DFT results

half-Heusler LuPtBi (space group F-43m), Ni at the Pt position, with 12.5% nickel by DFT (PBEsol) → DOS within ~0.4 eV of E<sub>F</sub> 0.100 states/eV per atom
monoclinic Pd<sub>2</sub>Pt<sub>2</sub>GeSi<sub>3</sub> (space group Pm) by DFT (PBE) → DOS within ~0.4 eV of E<sub>F</sub> 0.258 states/eV per atom
trigonal NbSi<sub>3</sub>C<sub>4</sub> (space group P3m1) by optB88-vdW → DOS within ~0.4 eV of E<sub>F</sub> 0.254 states/eV per atom
C15 Laves phase BaPd<sub>2</sub>, neutral Ba-site vacancy, supercell of 24 atoms by DFT (PBEsol) → DOS within ~0.4 eV of E<sub>F</sub> 0.327 states/eV per atom
tetragonal BaPtSi<sub>3</sub> (space group I4mm), La at the Ba position, 1/5 substitution by DFT (PBE) → DOS within ~0.4 eV of E<sub>F</sub> 0.320 states/eV per atom
fluorite-type NiSi<sub>2</sub>, Pt at the Ni position, 1/8 substitution by r2SCAN meta-GGA → DOS within ~0.4 eV of E<sub>F</sub> 0.265 states/eV per atom
hexagonal Ti<sub>6</sub>AlSiC<sub>4</sub> (space group P-6m2), neutral Al-site vacancy, supercell of 48 atoms by r2SCAN meta-GGA → DOS within ~0.4 eV of E<sub>F</sub> 0.378 states/eV per atom
tetragonal Co<sub>2</sub>ZrSi<sub>2</sub> (space group I4/mmm), Ga at the Si position, 1/10 substitution by DFT (PBEsol) → DOS within ~0.4 eV of E<sub>F</sub> 0.583 states/eV per atom
monoclinic ZrGa<sub>3</sub> (space group C2/m), neutral Zr-site vacancy, supercell of 32 atoms by r2SCAN meta-GGA → DOS within ~0.4 eV of E<sub>F</sub> 0.284 states/eV per atom
orthorhombic W<sub>3</sub>MoSi<sub>8</sub> (space group Cmmm), neutral Mo-on-W antisite defect (site 1 of 2), supercell of 36 atoms by DFT (PBE) → DOS within ~0.4 eV of E<sub>F</sub> 0.134 states/eV per atom
C2As2Te (space group P-3m1) by PBE+D3(BJ) → DOS within ~0.4 eV of E<sub>F</sub> 0.233 states/eV per atom
trigonal TaSi<sub>3</sub>C<sub>4</sub> (space group P3m1), neutral Si-site vacancy (site 2 of 3), supercell of 32 atoms by DFT (PBE) → DOS within ~0.4 eV of E<sub>F</sub> 0.284 states/eV per atom